{"formula": "wurtzite MgSe", "sg": "P63mc", "case": "(11-20) surface, 4.2 Å film", "xc": "DFT-r2SCAN", "electron affinity [eV]": 2.95}
{"formula": "In5N2P3 (11-20) surface", "sg": "R3m, No. 160", "case": "7.8-Å-thick slab", "xc": "r2SCAN+D3(BJ)", "remark": "doubtful: it includes the strain energy of another functional's geometry", "surface energy [J/m2]": 0.69}
{"formula": "SnZnPAs (010) surface", "sg": "Cc, No. 9", "case": "8.2-Å-thick slab", "xc": "DFT-PBE", "theoretical smallest direct gap [eV]": 0.943}
{"formula": "MgO", "sg": "Fm-3m", "expt.": "formation enthalpy = -3.1188 eV/atom (fcc, 298 K)", "xc": "DFT-r2SCAN", "remark": "doubtful: it includes the strain energy of another functional's geometry", "energy of formation [eV/atom]": -3.04}